Simulation summary

- Zn7MgS5Se3 (space group P3m1, no. 156): PET-OMat-S+D3(BJ) (machine-learned potential) lowest optical phonon at the zone centre (negative if imaginary) 26.58 cm⁻¹, mean lattice thermal conductivity at 300 K 10.61 W/(m K), lattice thermal conductivity across the c axis at 300 K 11.96 W/(m K), lattice thermal conductivity along the c axis at 300 K 7.897 W/(m K), mean lattice thermal conductivity at 300 K with a single isotope of each element 11.10 W/(m K)
- η-Ti3N2 (space group R-3m): HISS lowest optical phonon at the zone centre (negative if imaginary) 177.9 cm⁻¹
- La4O4TeS (space group Cmmm, no. 65): DFT-r2SCAN lowest optical phonon at the zone centre (negative if imaginary) 47.81 cm⁻¹
- Al4NPAs2 (space group P-42m, no. 111), +2% biaxial strain in the (001) plane: DFT-r2SCAN lowest optical phonon at the zone centre (negative if imaginary) 121.2 cm⁻¹
- PbSi3Ge4 (space group Pm): DFT-r2SCAN lowest optical phonon at the zone centre (negative if imaginary) 53.89 cm⁻¹
- TaLaCa2O6 (space group R-3, no. 148): DFT-PBEsol lowest optical phonon at the zone centre (negative if imaginary) 117.1 cm⁻¹, mean electronic relative permittivity 4.435, mean lattice thermal conductivity at 300 K 3.487 W/(m K), lattice thermal conductivity across the c axis at 300 K 3.519 W/(m K), lattice thermal conductivity along the c axis at 300 K 3.425 W/(m K), mean lattice thermal conductivity at 300 K with a single isotope of each element 3.490 W/(m K)
- AuZnSr4 (space group P4/mmm, no. 123): DFT-HSE06 lowest optical phonon at the zone centre (negative if imaginary) 16.84 cm⁻¹
- PdPtHf4 (space group P4/mmm, no. 123): PET-MAD-S 1.6 (machine-learned potential) lowest optical phonon at the zone centre (negative if imaginary) 58.05 cm⁻¹